Simulation summary

ordered In₀.₅Ga₀.₅N(112̄0) surface (space group P3m1), 6.7 Å film by HSE06@PBE -> ionization potential (IP) 6.16 eV
Ag2Au3In5 (space group Pm) by DFT-PBEsol (remark: doubtful: the cell and its end members may not have kept one structure) -> excess enthalpy over a mechanical mixture of Pm AgIn and Pm AuIn -20.77 meV per atom
ordered Ta₀.₅Nb₀.₅Sb(010) surface (space group Imm2), 5.6 Å film by DFT-PBE -> average nearest-neighbor distance 2.817 angstrom, film thickness measured between the outermost atomic centers 4.869 angstrom, closest atom–atom distance 2.699 angstrom
ordered Hf₀.₅Ti₀.₅O₂(100) surface (space group C2/m), 18.1 Å film by DFT-PBEsol -> γ_surf 0.98 J m-2
As₂GaIn₂Sb(112̄0) surface (space group P3m1), 4.4 Å film by DFT-PBE -> ionization potential (IP) 5.07 eV
NiAl2O4 (space group Fddd), neutral Ni vacancy, 28-atom cell by DFT-PBEsol -> electronic density of states near the Fermi level (within about 0.4 eV) 0.285 states/eV per atom, near-E_F spin polarization -76.81 %, net μ_spin per cell 8 μB, largest local spin magnetic moment μ_spin 1.722 μB
C₄NbTi₃ (space group R3̄m), neutral missing carbon atom (next to 6 Ti), 32-atom cell, from the pure elements by DFT (LDA) -> defect formation enthalpy ΔH_f 0.93 eV
ordered Sn₀.₂₅Si₀.₇₅ (space group R3̄m), substitutional indium on the tin site, 1 in 8 by PET-OMAD-S (machine-learned potential) -> substitution energy E_sub 0.43 eV
MoSeTe (space group C2/m), 2D slab, 2 layers by DFT (LDA) -> E_vac − E_CBM 4.10 eV
Mo(110) surface, 8.9 Å film by DFT-PBE -> γ_surf 2.87 J m-2 [experiment: Mo (bcc, Im-3m): mean surface energy = 2.2 J/m²]
C₂Hf₃N₂Zr (space group Pmm2) by vdW-DF-cx -> electronic density of states near the Fermi level (within about 0.4 eV) 0.206 states/eV per atom
Ge3Sn3Si2 (space group Cm) by DFT-PBE -> E_form 0.16 eV atom⁻¹